First-principles data

r²SCAN predicts that LiAsSe$_2$ in C2/m has a lattice parameter along the a axis of 7.939 angstrom, a unit cell dimension b of 7.960 angstrom and a c-axis lattice parameter of 5.734 angstrom. LDA gives chalcopyrite-type CuInTe$_2$ a lattice parameter along the a axis of 6.099 angstrom, a c-axis lattice parameter of 12.22 angstrom, a density ρ of 6.337 g/cm^3, a mean nearest-neighbour (NN) spacing of 2.583 angstrom and a shortest interatomic distance of 2.518 angstrom. Experiment gives CuInTe2 (I-42d) a = 6.179, c = 12.365 Å (chalcopyrite, 298 K) and a density of 6.1 g/cm³ (chalcopyrite).